First-principles data

We ran transition-state theory on r²SCAN+rVV10 on the reaction Ru(PhEt)(Et-chd) → Ru(PhEt)* + Et-chd* (Ru(PhEt)(Et-chd) = (1-ethyl-1,4-cyclohexadiene)(ethylbenzene)ruthenium) at a full inhibitor layer of butanethiol (bound by BuSH → C4H9S* + ½ H2; 5.6 per nm²), less one molecule per cell, on clean TiN(100) surface (supercell area 1.78 nm², p_gas = 10 Pa) (remark: not checked against measurements; a structure isn't fully relaxed; from a constrained structure, not a true saddle; the reference layer relaxed to a lower form; with estimated vibrations) and found that its log10 of the prefactor of the reaction from the adsorbed state in s⁻¹ at 250 °C is 13.9 and its decadic logarithm of the rate coefficient in s⁻¹ for reaction out of the adsorbed state at 250 °C is -30.5.
When the reaction O-[C3H9Si]* + Ta(NMe2)5 → O-Ta(NMe2)4* + [C3H9Si]NMe2 (Ta(NMe2)5 = pentakis(dimethylamido)tantalum) at a full inhibitor layer of (dimethylamino)trimethylsilane (bound by SiMe3(NMe2) + H* → SiC3H9* + C2H7N; 2.8 per nm²) on a-SiO2 with a surface OH coverage of 4.1 per nm² (supercell area 1.45 nm², p_gas = 10 Pa) is calculated with transition-state theory on r²SCAN+rVV10 (remark: not checked against measurements; from a constrained structure, not a true saddle; one patch of a glass that a learned potential made; the slab has a lower form; with estimated vibrations), the log10 of the prefactor of the reaction from the adsorbed state in s⁻¹ at 250 °C is 12.7 and the decadic logarithm of the rate coefficient in s⁻¹ for reaction out of the adsorbed state at 250 °C is -21.4.
We ran transition-state theory on r²SCAN+rVV10 on the reaction [C2F3O2]* + Ru(EtCp)2 → EtCp* + [C2F3O2]Ru(EtCp) (Ru(EtCp)2 = bis(ethylcyclopentadienyl)ruthenium) at a full inhibitor layer of CF3COOH (bound by CF3COOH + NH2* → C2O2F3* + NH3; 3.4 per nm²) on amorphous Si3N4 with 4.3 NH2 and 4.3 NH per nm² (1.16 nm² cell, gas at 10 Pa) (remark: not checked against measurements; a structure isn't fully relaxed; from a constrained structure, not a true saddle; its edge-sharing tetrahedra may be unusually reactive; one patch of a glass that a learned potential made; other bonds change too; the slab has a lower form; with estimated vibrations) and found that its log10 of the prefactor of the reaction from the adsorbed state in s⁻¹ at 250 °C is 12.9 and its decadic logarithm of the rate coefficient in s⁻¹ for reaction out of the adsorbed state at 250 °C is -42.5.
We ran transition-state theory on r²SCAN+rVV10 on the reaction Hf(NEtMe)4 → Hf(NEtMe)3* + NEtMe* (Hf(NEtMe)4 = tetrakis(ethylmethylamido)hafnium) at a full inhibitor layer of bis(dimethylamino)dimethylsilane (bound by SiMe2(NMe2)2 → SiC4H12N* + C2H6N*; 1.3 per nm²) on bare W(110) surface (supercell area 1.48 nm², p_gas = 10 Pa) (remark: not checked against measurements; an unconfirmed saddle; the inhibitors move aside, over an unknown barrier; the top may be a constrained point on the way into the layer; with estimated vibrations) and found that its log10 of the prefactor of the reaction from the adsorbed state in s⁻¹ at 250 °C is 9.6 and its decadic logarithm of the rate coefficient in s⁻¹ for reaction out of the adsorbed state at 250 °C is -13.9.
We ran transition-state theory on r²SCAN+rVV10 on the reaction [C2H3O2]* + Ti(NMe2)4 → NMe2* + [C2H3O2]Ti(NMe2)3* (Ti(NMe2)4 = tetrakis(dimethylamido)titanium) at a full inhibitor layer of acetic acid (bound by AcOH → C2H3O2* + ½ H2; 7.6 per nm²) on bare Ru(0001) surface (supercell area 1.57 nm², p_gas = 10 Pa) (remark: not checked against measurements; a surface atom is drawn up, over an unknown barrier; from a constrained structure, not a true saddle; with estimated vibrations) and found that its log10 of the prefactor of the reaction from the adsorbed state in s⁻¹ at 250 °C is 8.1 and its decadic logarithm of the rate coefficient in s⁻¹ for reaction out of the adsorbed state at 250 °C is -49.8.
We ran transition-state theory on r²SCAN+rVV10 on the reaction MoCl5 → MoCl4* + Cl* at a full inhibitor layer of dichlorodimethylsilane (bound by SiMe2Cl2 + H* → SiC2H6Cl* + HCl; 3.6 per nm²) on amorphous Al2O3 with 7.2 OH per nm² (1.11 nm² cell, gas at 10 Pa) (remark: not checked against measurements; a surface atom is drawn up, over an unknown barrier; an inhibitor lifts off the surface, over an unknown barrier; from a constrained structure, not a true saddle; includes a rearrangement of the surface; one patch of a glass that a learned potential made; other bonds change too; the slab has a lower form; the top may be a constrained point on the way into the layer; with estimated vibrations) and found that its log10 of the prefactor of the reaction from the adsorbed state in s⁻¹ at 400 °C is 10.3 and its decadic logarithm of the rate coefficient in s⁻¹ for reaction out of the adsorbed state at 400 °C is -16.2.
When the reaction O-H* + HfCp2Cl2 → O-Hf(C5H5)Cl2* + CpH (HfCp2Cl2 = dichlorobis(cyclopentadienyl)hafnium) at a full inhibitor layer of acetylacetone (enol) (bound by Hacac + OH* → C5H7O2* + H2O; 3.3 per nm²), less one molecule per cell, on a-HfO2 with a surface OH coverage of 6.7 per nm² (supercell area 1.19 nm², p_gas = 10 Pa) is calculated with transition-state theory on r²SCAN+rVV10 (remark: not checked against measurements; from a constrained structure, not a true saddle; one patch of a glass that a learned potential made; with estimated vibrations), the log10 of the prefactor of the reaction from the adsorbed state in s⁻¹ at 250 °C is 11.6 and the decadic logarithm of the rate coefficient in s⁻¹ for reaction out of the adsorbed state at 250 °C is -13.0.